Simulation summary

Calculations on transgranular (lattice) diffusion of Si in fcc Rh with r2SCAN meta-GGA (remark: this method missed its lab check) yield an energy of substitutional Si relative to the lowest-energy Si configuration there of 0.00 eV and a ΔE(Si_Rh–V_Rh) vs. the lowest-energy Si configuration there of 1.71 eV.
With r2SCAN meta-GGA, we obtain for Si migration along the Ti-terminated Ir(111)/TiN(111) coincidence interface (lattices matched 16:13 by surface cells, in-plane rotation 13.9°, TiN lattice strained to fit by 0.8% and 0.8%) (remark: this method missed its lab check; an idealized interface) an energy of substitutional Si relative to the lowest-energy Si configuration there of 0.00 eV.